## LaIrZnGe2 (space group P4/nmm, no. 129)
DFT (r2SCAN) results
theoretical band gap: 0.00 eV